First-principles data

According to GGA-PBE, ordered BaZr₀.₅Ti₀.₅O₃ in P4/mmm (-1.2% biaxial strain in the (001) plane) has a CBM effective mass of 0.57 m₀. According to r2SCAN meta-GGA, Cd₅ZnS₃Se₃ in P3m1 has a CBM effective mass of 0.13 m₀. At the LAK level, Si₆GeC₅ in P31m (+1.5% uniaxial strain along [11-20]) shows a CBM effective mass of 0.33 m₀. According to GGA-PBE, GaAlN2 in P3m1 (+1% biaxial strain in the (0001) plane, other dimensions held) has a CBM effective mass of 0.22 m₀. At the r2SCAN meta-GGA level, beta-trisilicon tetranitride (at 9 GPa) shows a CBM effective mass of 0.49 m₀. In the lab, Si3N4 (amorphous) shows an electron mass of 0.5 m_e (film, approximate value). According to vdW-DF-cx, fluorite magnesium difluoride (-3% uniaxial strain along [110], other dimensions held) has a CBM effective mass of 0.49 m₀. At the r2SCAN meta-GGA level, SiGeP₂O in P2₁ (+0.5% biaxial strain in the (010) plane) shows a CBM effective mass of 0.44 m₀. At the PBE+D3(BJ) level, ScVCl₈ in P2 shows a CBM effective mass of 2.72 m₀. At the MS2 level, defect chalcopyrite mercury selenogallate (-1.5% uniaxial strain along [001]) shows a CBM effective mass of 0.14 m₀. At the r2SCAN meta-GGA level, MgLa₂TiO₆ in P4/mmm (remark: doubtful) shows a CBM effective mass of 0.67 m₀. At the GGA-PBEsol level, lithium indium ditelluride (LiInTe₂) in I4̄2d (on the lattice of LiGaTe2) shows a CBM effective mass of 0.42 m₀. According to r2SCAN meta-GGA, a sheet of In6Se5S (+1% uniaxial strain along a shortest lattice vector) has a CBM effective mass of 0.20 m₀. According to RPBE, Ga₂AlPAs₂ in Imm2 (-0.5% biaxial strain in the (001) plane) has a CBM effective mass of 0.07 m₀. At the revPBE level, ordered Tl₃Si₀.₅Ge₀.₅F₇ in Cmmm (at 3 GPa) shows a CBM effective mass of 0.48 m₀. According to GGA-PBE, KCuZrS₃ in Cmcm (remark: doubtful) has a CBM effective mass of 0.77 m₀. At the revTPSS level, ordered In₀.₅Al₀.₅N in R3m shows a CBM effective mass of 0.09 m₀. At the PBE+D3(BJ) level, InGaSSe in P3m1 (-3% biaxial strain in the (0001) plane) shows a CBM effective mass of 0.15 m₀. At the GLLB-SC level, ordered In₀.₅Ga₀.₅N in Pmn2₁ (+2% biaxial strain in the (001) plane) shows a CBM effective mass of 0.08 m₀. At the DFT-LDA level, K2ZrO3 in Pnma (+2.25% shear strain between [001] and [010]) shows a CBM effective mass of 0.52 m₀. According to GGA-PBE, ZnGeO₂ in Cmc2₁ (on the lattice of SnGeO2) has a CBM effective mass of 0.74 m₀. According to GGA-PBEsol, Rb₂ZrWCl₆ in P3̄m1 has a CBM effective mass of 0.09 m₀. At the GGA-PBEsol level, AgSbTi2O6 in R3 shows a CBM effective mass of 1.26 m₀. At the r²SCAN+D3(BJ) level, ordered In₀.₇₅Ga₀.₂₅Se in Pm shows a CBM effective mass of 0.13 m₀. At the PBE+D3(BJ) level, ordered SnS₁.₄Se₀.₆ in P3m1 shows a CBM effective mass of 0.36 m₀. According to GGA-PBE, Rb₂Sn₂O₃ in R3̄m (-0.5% biaxial strain in the (0001) plane) (remark: doubtful: the differences between the cells may be largely numerical noise or rounding) has a CBM effective mass of 0.33 m₀. At the PBEsol+D3 level, MgB₂I₈ in P3̄m1 shows a CBM effective mass of 0.38 m₀. According to r2SCAN meta-GGA, lead titanium oxide (PbTiO₃) in Amm2 (on the lattice of PbZrO3) has a CBM effective mass of 1.37 m₀. At the PBE+D3(BJ) level, CsSb2Se4 in P-1 (+3% biaxial strain in the (001) plane, other dimensions held) (remark: doubtful) shows a CBM effective mass of 0.53 m₀. According to GGA-PBEsol, Ga₃ScAl₂N₆ in P31m (+0.5% biaxial strain in the (0001) plane) has a CBM effective mass of 0.23 m₀. According to r2SCAN meta-GGA, BaSrTi2O6 in Fm-3m has a CBM effective mass of 0.62 m₀. At the GGA-PBE level, IrHf₂NbO₈ in Cmm2 (remark: doubtful) shows a CBM effective mass of 0.65 m₀. At the rev-vdW-DF2 level, La₂ScAlO₆ in P4/mmm shows a CBM effective mass of 0.63 m₀.